Computed values

r2SCAN gives AlN (wurtzite), In content 50% of cation sites (cell and ions relaxed to zero stress, single Al24In24N48 SQS cell) (remark: the same calculation in r2SCAN+rVV10 missed its lab check) an electromechanical coupling coefficient k_t² of 5.1 %.
HSE06 gives wz-AlN:Be,Si with 8.33% Be and 8.33% Si as percentages of all cation sites (cell and ions relaxed to zero stress, single Al40Be4Si4N48 SQS cell) (remark: the same calculation in r2SCAN+rVV10 missed its lab check) an electromechanical coupling coefficient k_t² of 6.0 %.
LDA gives AlN (wurtzite), Gd content 16.7% of cation sites ((0001) film, biaxial strain ε = -1%, one quasi-random cation arrangement in an Al40Gd8N48 cell) (remark: the same calculation in r2SCAN+rVV10 missed its lab check) an electromechanical coupling coefficient k_t² of 7.0 %.
HSE06 predicts that wurtzite Ga0.75Sc0.25N with O on 12.5% of the anion sites and compensating vacancies on 4.17% of the cation sites (stress-free, one quasi-random Ga34Sc12N42O6 cell) (remark: not checked against measurements) has an electromechanical coupling coefficient k_t² of 7.0 %.